Calculated properties

In6MoO12 (R-3) by r²SCAN => static permittivity 73
InGa<sub>2</sub>AlO<sub>6</sub> (P2<sub>1</sub>/m) by r²SCAN => static permittivity 10